DFT results

- intermetallic Sr2AuAg (space group P4/mmm): DFT-PBEsol elastic constant C13 27.44 GPa, elastic constant C33 60.68 GPa, elastic constant C44 20.48 GPa, Drude plasma energy ħω_p averaged over directions 5.486 eV, free-carrier plasma energy in the ab plane 5.406 eV, c-axis Drude plasma frequency 5.642 eV
- intermetallic MgVPd2 (space group P4/mmm): PET-OMAD-S (machine-learned potential) incompressibility 141 GPa
- CaSr5As4P2 (space group Amm2): DFT-r2SCAN enthalpy of formation -1.28 eV per atom
- Zr4IrGa (space group I422): DFT-HSE06 theoretical band gap 0.00 eV